Simulation summary

crystal & case & method & remark & initial-state O 1s binding-energy shift (relative to its element's mean in the defect-free film) [eV] & initial-state O 1s binding-energy shift (relative to the same atom without the defect) [eV] \\
\hline
In-Zn-O in the amorphous phase (In:Zn at. ratio 5:1) & O atom (bonded to 3 In and 1 Zn; to 2 In and 1 Zn without the defect; 2.93 Å from the defect) at interstitial H (charge -1; as a hydroxyl; nearest metals Zn at 2.4 Å, In at 2.6 Å, In at 2.9 Å, In at 3.0 Å and In at 3.0 Å) & DFT (r2SCAN) & not checked against measurements; a learned potential made the glass; the structure isn't a minimum in HSE06; it may ionize in a larger cell; metals trap two of the electrons, and in HSE06 such forms are almost never as stable as charge +1; includes a lasting rearrangement of the glass; without the cell's charged background, about 0.2 eV higher per unit of positive charge; with the core hole its sign may differ & -0.15 & -0.42 \\
a-Ga$_2$O$_3$ & O atom (bonded to 3 Ga; 3.69 Å from the defect) at interstitial H (charge +1; as a hydroxyl; nearest metals Ga at 2.3 Å, Ga at 2.4 Å, Ga at 2.4 Å, Ga at 2.5 Å and Ga at 2.9 Å) & DFT (r2SCAN) & not checked against measurements; a learned potential made the glass; without the cell's charged background, about 0.2 eV higher per unit of positive charge; with the core hole its sign may differ & 0.52 & 0.28 \\